| Compound | Symmetry | System | Functional | Result |
|---|---|---|---|---|
| BaCaAg2Zn2 | C2/m | point defect Mg_Ca, 1 in every 4 substituted | HSE12s | density of states within about 0.4 eV of the Fermi level 0.525 states/eV per atom |
| KCuFCl2 | I4/mcm | - | BEEF-vdW | density of states within about 0.4 eV of the Fermi level 0.247 states/eV per atom |
| W2TiVO8 | Pmm2 | - | WC | density of states within about 0.4 eV of the Fermi level 0.505 states/eV per atom; spin polarisation near the Fermi level 19.80 %; largest spin moment on one atom 2.103 μB |
| Ti2AgAl5 | P4/mmm | point defect Hg_Al (next to 8 Al and 4 Ti), 1 in every 20 substituted | BEEF-vdW | density of states within about 0.4 eV of the Fermi level 0.426 states/eV per atom |